{"compound": "La4CoTe", "space_group": "C2/c", "method": "r²SCAN", "electrons per atom (filled shells, Te 5s)": 1.6, "band centre from the Fermi level (filled shells, Te 5s) [eV]": -12.06, "electrons per atom (filled shells, Te 5p)": 4.3, "band centre from the Fermi level (filled shells, Te 5p) [eV]": -3.97}